Computed values

crystal, symmetry, case, functional, remark, energy of substitution [eV]
Ti2AlC MAX phase, P63/mmc, "Pt substituting for Al, 1 in 8", GGA-PBEsol, -, -0.11
ilmenite-type zinc metagermanate, -, "point defect Pb_Zn, 1 in 8", GGA-PBEsol, -, 2.48
Bi₂Se₃O₁₀, C2/c, "point defect Br_Se (4-fold site), 1 in 6", GGA-PBEsol, -, 4.68
LaY₂Ga₆, P3̄1m, "point defect Al_Ga, 1 in 18", r²SCAN, -, 0.38
Fe₅GaP, P4/mmm, "point defect Mn_Fe (12-fold site), 1 in 20", r²SCAN, -, -0.17
Sr2GeO4, P21/c, "Bi substituting for Sr (8-fold site), 1 in 8", MACE-MPA-0+D3(BJ) (machine-learned potential), -, 5.20
MoN (molybdenum mononitride), P6₃/mmc, "point defect Pt_Mo (site 2 of 2), 1 in 16", HSE, doubtful, 4.78
r-boron nitride, -, "point defect C_N, 1 in 32", MACE-MPA-0 (machine-learned potential), doubtful: it includes the strain energy of another functional's geometry, 3.90